Computed values

[GFN1-xTB (tight binding)] Ge5Si3 (Cm), -3% uniaxial strain along [010]: cell volume per atom = 23.1 Å^3/atom
[HSE06@PBE] LiInBr2I2 (P2/m, monoclinic): theoretical minimum direct energy gap = 2.558 eV
[DFT (PBEsol)] Zr3Mo2Si3 (P63/mcm, hexagonal): E_form = -0.79 eV atom⁻¹
[hybrid DFT (HSE06)] Al5PAs4 (I-4m2): theoretical minimum direct energy gap = 2.311 eV